Calculated properties

Formula & Symmetry & Functional & Average volume per atom [Å³ per atom] \\
\hline
MgHg$_3$ZnTe$_5$ & Cm & SevenNet-l3i5 (machine-learned potential) & 34.9 \\